Computed values

## clean (0001) facet of Ru, inhibitor layer of 1-hexyne (bound by BuCCH → C6H9* + ½ H2), 1.57 nm² surface unit cell, packing density 0.6 molecules/nm²
r2SCAN+rVV10 results
average C-Ru bond length to the surface: 2.14 angstrom
mean Bader (QTAIM) charge of a molecule's largest adsorbed fragment: -0.77 e
μ_cell(inhibited) − μ_cell(uninhibited), positive for the positive end outward: 0.45 e Å